Calculated properties

| Crystal | Space group | Case | Theory | E$_{form}$ [eV] |
|---|---|---|---|---|
| Ti$_4$CuAu$_3$ intermetallic | P4mm | neutral vacant Cu site, under copper-rich conditions | DFT-r2SCAN | 1.2 |